Calculated properties

amorphous HfO₂ surface with an OH density of 6.7 nm⁻², reaction [C8H17S]* + HfCp(NMe2)3 → NMe2* + [C8H17S]Hf(C5H5)(NMe2)2 (HfCp(NMe2)3 = (cyclopentadienyl)tris(dimethylamido)hafnium) at a full inhibitor layer of 1-octanethiol (bound by OctSH + OH* → C8H17S* + H2O; 4.2 per nm²), less one molecule per cell,, 10 Pa gas pressure, 1.19 nm² cell by transition-state theory on rev-vdW-DF2//r2SCAN+rVV10 (remark: not checked against measurements; from a constrained structure, not a true saddle; one patch of a glass that a learned potential made; the separated products may be too high; with estimated vibrations) -> lg(r_net / s⁻¹) per site, competing pathways excluded, T = 150 °C -15.2, lg(r_net / s⁻¹) per site, competing pathways excluded, T = 250 °C -13.7, lg(r_net / s⁻¹) per site, competing pathways excluded, T = 350 °C -12.6